Simulation summary

Formula & Symmetry & Theory & Result \\
\hline
La$_8$Si$_3$Te$_4$S & R$\bar{3}$m, no. 166 & r2SCAN+rVV10 & shear modulus 35.1 GPa; elastic modulus (E) 88.5 GPa; transverse contraction ratio 0.26; density 5.71 g/cm^3; incompressibility K 61.2 GPa; elastic anisotropy index Aᵁ 1.5 \\
LaAu$_2$Zn$_4$ & P4$_2$/mnm, no. 136 & r2SCAN meta-GGA & interband contribution to ε$_2$ at 3 eV 13; interband contribution to ε$_2$ at 5 eV 4.5 \\
Th6PdSb2 & P-62m & r2SCAN+rVV10 & cell volume per atom 29 Å^3/atom \\
Nb4SnC2Sb & P-6m2 & r2SCAN meta-GGA & per-atom electron population of the occupied Nb(4d) states 4.2; barycentre of the filled part of the Nb 4d band referenced to the Fermi energy -3.38 eV; per-atom electron population of the occupied Sn(5s) states 1.4; barycentre of the filled part of the Sn 5s band referenced to the Fermi energy -8.01 eV; per-atom electron population of the occupied Sn(5p) states 2.7; barycentre of the filled part of the Sn 5p band referenced to the Fermi energy -3.57 eV \\